We ran PBEsol on HSE06 geometries on Ta on Ga's site in zinc-blende GaAs (space group F-43m) (charge +1, spin 1/2, about D2d symmetry, nucleus: As with 4 Ga at 2.45 to 2.46 Å, 4.7 Å from the atom with the most spin, mean of 8 alike) (remark: the isotropic part lacks core polarization; in a test radical the isotropic part was over 25% off the all-electron value) and found that its A_iso(⁷⁵As) is 1.96 MHz and its ⁷⁵As anisotropic hyperfine constant b (A∥ = a + 2b) is 0.76 MHz.